Simulation summary

HfZrO4 [P21], Sc on Zr's site, an ordered alloy by r2SCAN → distance from the Sc atom to its nearest neighbour, O (charge 0) 2.12 Å, displacement of the Sc atom from the lattice site (charge 0) 0.14 Å